Computed values

Formula	Case	Method	Remark	Result
amorphous ternary oxide containing indium and gallium in a mole ratio of 1 to 2	O atom (of those within 4 Å) whose 1s level changes most at an O vacancy (charge +2)	r2SCAN ΔSCF	not checked against measurements; a learned potential made the glass; some sites include a lasting rearrangement of the glass	scatter (1σ) of the core-level O 1s binding-energy shift (over 8 sites) 0.51 eV
InGaZnO4 (amorphous, low density, 5.53 g/cm³)	hydroxyl's O at interstitial H (charge +1)	HSE06 ΔSCF on r2SCAN geometries	a learned potential made the glass; some sites aren't minima in HSE06; some sites include a lasting rearrangement of the glass	scatter (1σ) of the core-level O 1s binding-energy shift (over 32 sites) 0.46 eV